Ag2Al (010) (space group Cm) (film thickness 7.3 Å) was studied in HISS (remark: doubtful), where its DOS within ~0.2 eV of EF equals 0.235 states/eV per atom.
A two-dimensional structure of Pb2CdI6 (space group P-31m) (2-layer stack) was studied in TASK, where its calculated band gap equals 3.6 eV.
AgHg2InS4 (010) (space group Cm) (film thickness 10.3 Å) was studied in r²SCAN, where its ionisation energy equals 5.8 eV.
Within vdW-DF-cx, LaPtAuAl5 (space group Imm2) is found to have an enthalpy of formation of -0.7 eV/atom.
Within PBEsol+DMFT, MgMn5Se6 (space group P-62m) is found to have a maximum long-time d-shell magnetic moment in the paramagnetic phase of 4.821 μB and a maximum instantaneous local moment of a d shell of 4.839 μB.
BaSrZrTaO6 (space group F-43m) was studied in r²SCAN, where its enthalpy of formation equals -3.4 eV/atom.
Al_{Y}⁰ in YScPt4Al2 (space group P-6m2) (32-atom simulation cell) was studied in r2SCAN+SOC, where its DOS within ~0.4 eV of EF equals 0.427 states/eV per atom.
Within MS-B86bl, Bi_{Se}⁰ (next to 6 Sb) in BiSb5Se3Te6 (space group P3m1) (45-atom simulation cell) (remark: doubtful: the moment doesn't fit the electron count, so bands are partly filled on this k-mesh) is found to have a calculated E_gap (HOMO-LUMO) of 0.000 eV.